Computed values

* α-quartz silica, Al$_{Si}$-Sn$_{Si}$ associate, charge 0, C1 symmetry: HSE06 at r2SCAN's lattice mean Al–O distance (defect Al to 3 O neighbours) 1.703 Å
* IGZO in No. 10, Al$_{Ga}$-Vac$_{Zn}$ associate, with its cations ordered, net spin 1 μB at charge +1 and 0 μB at charge 0: DD-r2SCAN (remark: one charge is never the lowest (negative U); such barriers missed their lab check, and real ones can be far lower) classical barrier to electron trapping by the defect in charge state +1, from configuration-coordinate curves 0.05 eV, Marcus barrier for conduction-band electron capture by the +1 charge state 0.07 eV, hole capture barrier from Marcus theory (initial charge state 0) 0.02 eV